Computed values

* corundum (Al₂O₃), complex formed by the H interstitial and a native O interstitial, global-minimum configuration found for each charge state: r2SCAN meta-GGA (remark: not checked against measurements) transition level above valence band (+1/-1) 2.69 eV, pressure coefficient of the transition level's height above the valence band (+1/-1) 5 meV/GPa, pressure coefficient of the transition level's depth below the conduction band (+1/-1) 45 meV/GPa
* pair of neutral Ba and Lu atoms in vacuum, lowest-lying state found, classical elastic scattering, repulsive part of the interaction, vs. relative kinetic energy: scalar-relativistic LDA (remark: not checked against measurements) momentum-transfer cross section (at 100 eV) 5.74 Å², momentum-transfer cross section (at 300 eV) 3.66 Å², momentum-transfer cross section (at 1000 eV) 2.09 Å², momentum-transfer cross section (at 3000 eV) 1.18 Å²
* BO adspecies on the Si termination of Mo₃Si(110): r2SCAN+rVV10//rev-vdW-DF2 (remark: the same calculation in rev-vdW-DF2 missed its lab check) formation energy (against BH3(g), H2O(g) and H2(g)) -1.86 eV
* the gas-phase protolysis SiH2Cl2 + HI → SiH2ClI + HCl: ωB97M-V//ωB97X-D3(BJ) Eckart tunneling factor at the highest transition state (100 °C) 1, Eckart tunneling factor at the highest transition state (200 °C) 1, Eckart tunneling factor at the highest transition state (300 °C) 1, Eckart tunneling factor at the highest transition state (400 °C) 1
* zinc blende InAs, Sb replacing In, net charge +2 e: r2SCAN meta-GGA (remark: the host's gap nearly or wholly closes in this functional) stretching force constant between Sb and As (the 4 nearest As) 5.0 eV/Å²
* CO overlayer on Co(0001), supercell area of 0.85 nm²: rev-vdW-DF2 work function (14.1 per nm²) 7.18 eV, mean Bader charge per adsorbate (14.1 per nm²) -0.27 e
* N₂H₄* → 2 NH₂* on Mo(110): RPBE//rev-vdW-DF2 activation barrier from the adsorbed reactant 0.27 eV, energy of the transition state relative to the gas-phase reactant -0.64 eV
* an O vacancy with added 2 H near the interface of amorphous Al2O3 on amorphous In3GaZn2O8, 0.4 Å into the amorphous Al2O3 from interface 1: HSE06 hybrid DFT (remark: one site in one model) net spin moment (charge state +2) 0.00 μB
* ZrSi2-type HfSi₂: r2SCAN with spin–orbit coupling (remark: not checked against measurements) Fermi surface area summed over both spins 13.6 Å⁻², mean Fermi velocity 6.91 ×10⁵ m/s, density of states at the Fermi level 0.218 states/(eV atom)
* 3-atom Ir cluster on the Rh(111) surface, best structure from the search, no reaction with the substrate: GGA-PBEsol (remark: the same calculation in r2SCAN+rVV10 missed its lab check) binding energy per atom against isolated adatoms (positive if bound) 0.86 eV, energy to detach one atom as an isolated adatom 1.48 eV, energy per atom relative to the bulk metal 1.67 eV, binding energy per atom against free atoms (positive if bound) 6.71 eV
* a Si dangling bond (backed by three Si) near the interface of Si2N2O on Si(001), 1.0 Å into the Si from interface 2, total charge 0, reaction: Si-H + H2O → Si-OH + H2: HISS (remark: one path at one site in one model; not checked against measurements) energy of the initial state relative to the neutral passivated site alone and H2O in the gas 0.47 eV, energy of the transition state relative to the neutral passivated site alone and H2O in the gas 1.93 eV, energy of the final state relative to the neutral passivated site alone and H2O in the gas 0.54 eV
* dissociation of adsorbed SiH₃CH₃ to adsorbed CH₃ and SiH₃ on Si-terminated TiSi(210) (lattice constants b < c < a): rev-vdW-DF2 (remark: not checked against measurements) reaction energy (each species adsorbed separately) 0.37 eV